First-principles data

SevenNet-l3i5 (machine-learned potential) predicts that Al2Fe5C3 (#166) has an elastic constant C44 of 63.75 GPa, a Poisson's ratio (Hill average) of 0.359, a longitudinal speed of sound in a polycrystal of 6.488 km/s, a transverse speed of sound in a polycrystal of 3.046 km/s and an elastic Debye temperature of 472.9 K.
HSE06 predicts that PtMoTi2 (#123) (remark: without LO-TO splitting) has a highest zone-center phonon of 323 cm-1.
PBEsol gives Hf2CN4 (#164) (+2% biaxial strain in the (0001) plane) a volume of 12.4 Å³/atom.
SevenNet-0 (machine-learned potential) gives Cd3Hg2Se3Te2 (#160) a formation energy of -0.41 eV/atom.
r2SCAN gives TiVAs2 (#26) (on the lattice of VCrAs2) a density of states within about 0.2 eV of the Fermi level of 0.661 states/eV per atom, a shear modulus (Hill average) of 104.8 GPa, a Young's modulus (Hill average) of 267.2 GPa, a Poisson's ratio (Hill average) of 0.275, a longitudinal speed of sound in a polycrystal of 6.890 km/s and a transverse speed of sound in a polycrystal of 3.840 km/s.
LDA gives LiAg8 (#164) a density of states within about 0.2 eV of the Fermi level of 0.277 states/eV per atom.
SevenNet-l3i5 (machine-learned potential) predicts that Al2Ga2S5Se (C2) (+0.75% biaxial strain in the (001) plane) has an energy relative to the unstrained cell of 1.162 meV/atom and a mean in-plane stress, positive in tension of 1.314 GPa.
r2SCAN gives Co6NiTa2Si2 (P3m1) a lattice constant a of 3.930 Å, a lattice constant c of 9.813 Å, a density of 10.51 g/cm³ and a mean distance to the nearest neighbour of 2.344 Å.
HSE06 gives Al2B4As3PSb2 (Cm) a lattice constant a of 19.35 Å, a lattice constant b of 3.668 Å, a lattice constant c of 6.351 Å, a density of 4.653 g/cm³, a mean distance to the nearest neighbour of 2.169 Å and a β of the conventional cell of 109.2 °.
HSE06 gives SnSr2F8 (#12) (remark: doubtful) a hole mass (harmonic mean over directions) of 2.469 m_e.
r2SCAN gives CaSbO3 (#12) a lowest optical phonon at the zone centre (negative if imaginary) of 29.75 cm⁻¹.
MACE-MPA-0 (machine-learned potential) gives TlSc3O (#221) a volume of 18.0 Å³/atom.